DFT results

r²SCAN+D3(BJ) predicts that HfTiSe2Te2 in Cm has a formation energy of -1.15 eV/atom.
DFT-PBEsol predicts that InGa5Sb3Bi3 in Pmm2 has a formation energy of -0.02 eV/atom.
SevenNet-l3i5 (machine-learned potential) predicts that Mg6YSc3Co4 in Cm (remark: doubtful: it relaxed to a cell whose proportions differ from the given one's by over 8%) has a formation energy of -0.16 eV/atom.
PET-MAD-S 1.6 (machine-learned potential) predicts that La3YPo4 in Pm-3m has a formation energy of -1.39 eV/atom.
hybrid DFT (HSE06) gives Ir4Ru5 in I4/mmm (remark: doubtful: it includes the strain energy of another functional's geometry) a formation energy of 0.00 eV/atom.
PET-OMat-S (machine-learned potential) gives Ru2Ni6Si3Ge in Pm a formation energy of -0.46 eV/atom.
r²SCAN+D3(BJ)-ATM predicts that a sheet of AlPSiS in P3m1 (1 layer) has a formation energy of -0.58 eV/atom.
PET-OMat-S+D3(BJ) (machine-learned potential) gives In3Ga5Al2As2Sb8 in Pm a formation energy of -0.07 eV/atom.
r²SCAN+SOC gives Au3Zn in P-6m2 (remark: doubtful: it includes the strain energy of another functional's geometry) a formation energy of -0.09 eV/atom.
MACE-MPA-0 (machine-learned potential) gives Rb4AlIn3Bi4H4 in P3m1 a formation energy of -0.24 eV/atom.
r²SCAN+SOC predicts that SrZnGa in P6_3/mmc (remark: doubtful: it includes the strain energy of another functional's geometry) has a formation energy of -0.41 eV/atom.
r²SCAN+SOC predicts that La4RuIr in Cmmm has a formation energy of -0.47 eV/atom.